Computed values

rev-vdW-DF2 predicts that atomic F adlayer on Ni(111) (0.85 nm² cell) has a work function at a coverage of 9.4 per nm² of 7.02 eV, an average net Bader charge on each adsorbate at 9.4 nm^-2 of -0.61 e, a work function at a coverage of 11.8 per nm² of 7.37 eV, an average net Bader charge on each adsorbate at 11.8 nm^-2 of -0.60 e, a work function at a coverage of 14.2 per nm² of 8.18 eV and an average net Bader charge on each adsorbate at 14.2 nm^-2 of -0.56 e.

r2SCAN+rVV10 gives pseudomorphic W on bare TiN(100) (3 monolayers) a work function, φ of 4.49 eV, a shortest adlayer–N(substrate) interatomic distance, first adlayer of 2.08 Å, a Bader atomic charge averaged over the first layer of 0.05 e, an absolute Hirshfeld spin moment per atom of the top layer of 0.39 μ_B and a top-layer d-band center, ε_d − E_F of 0.04 eV.

rev-vdW-DF2 predicts that surface-bound SiH on the (111) facet of platinum (1.29 nm² cell) has a work function at a coverage of 0.8 per nm² of 5.63 eV, an average net Bader charge on each adsorbate at 0.8 nm^-2 of 1.43 e, a work function at a coverage of 2.3 per nm² of 5.08 eV, an average net Bader charge on each adsorbate at 2.3 nm^-2 of 1.43 e, a work function at a coverage of 4.7 per nm² of 4.97 eV and an average net Bader charge on each adsorbate at 4.7 nm^-2 of 1.32 e.

DFT (r2SCAN) gives a freestanding (111) thin film (t = 3.07 nm) of CoSi2 (cobalt silicide) (Fm-3m) (30 atomic layers, both faces Si-terminated and cut 0.77 Å above the next Co layer, with 8.2 F atoms/nm² adsorbed in an ordered layer on the top face) (remark: this method missed its lab check on elements' work functions) an average work function of the top and bottom surfaces of 5.91 eV.

r2SCAN+rVV10 gives pseudomorphic Cu on fcc Co(110) (3 monolayers) a work function, φ of 4.51 eV, a shortest adlayer–Co(substrate) interatomic distance, first adlayer of 2.50 Å, a Bader atomic charge averaged over the first layer of -0.05 e, an absolute Hirshfeld spin moment per atom of the top layer of 0.04 μ_B and a top-layer d-band center, ε_d − E_F of -2.39 eV.

rev-vdW-DF2 predicts that an adlayer of CHC on Ni/Si-terminated NiSi(010) (axes b < a < c) (1.16 nm² cell) (remark: the surface itself rearranges; at best metastable in rev-vdW-DF2; may be far too high, as forms that rebuild the surface were set aside) has a work function at a coverage of 12.1 per nm² of 3.25 eV and an average net Bader charge on each adsorbate at 12.1 nm^-2 of -1.08 e.

rev-vdW-DF2 gives an adlayer of atomic Rh on Si-terminated MnP-type RhSi(011) (axes b < a < c) (1.58 nm² cell) a work function at a coverage of 0.6 per nm² of 4.74 eV and an average net Bader charge on each adsorbate at 0.6 nm^-2 of -0.63 e.

RPBE on rescaled r2SCAN geometries predicts that a freestanding (100) thin film (t = 1.16 nm) of TaP (tantalum phosphide) (I4_1md) (7 atomic layers) (remark: this method missed its lab check on elements' work functions) has an electron work function of 4.60 eV.

RPBE//r2SCAN+rVV10 gives molybdenum (100) surface, bare before adsorption, with 1.3 × 10¹⁴ F atoms/cm² adsorbed (0.79 nm² cell) (remark: a rebuilt layer, which a real surface needn't reach; r2SCAN+rVV10 missed its lab check on level shifts; r2SCAN+rVV10's magnetism here may be an artefact) an E_vac − E_F of 4.08 eV and a ΔΦ relative to the unmodified surface of 0.18 eV.

rev-vdW-DF2 gives surface-bound HCOO on the (0001) facet of ruthenium (1.02 nm² cell) a work function at a coverage of 1.0 per nm² of 4.96 eV, an average net Bader charge on each adsorbate at 1.0 nm^-2 of -0.59 e, a work function at a coverage of 4.9 per nm² of 4.06 eV, an average net Bader charge on each adsorbate at 4.9 nm^-2 of -0.56 e, a work function at a coverage of 5.9 per nm² of 3.91 eV and an average net Bader charge on each adsorbate at 5.9 nm^-2 of -0.55 e.

rev-vdW-DF2 predicts that P adatom overlayer on Al/Co-terminated CoAl(110) (0.91 nm² cell) (remark: lies above a mixture of thinner and denser layers in rev-vdW-DF2) has a work function at a coverage of 14.3 per nm² of 5.07 eV and an average net Bader charge on each adsorbate at 14.3 nm^-2 of -0.32 e.

rev-vdW-DF2 predicts that an adsorbed Cp layer on the Si-terminated TaSi2(10-12) surface (2.04 nm² cell) has a work function at a coverage of 3.9 per nm² of 4.14 eV, an average net Bader charge on each adsorbate at 3.9 nm^-2 of -0.73 e, a work function at a coverage of 4.9 per nm² of 4.00 eV and an average net Bader charge on each adsorbate at 4.9 nm^-2 of -0.83 e.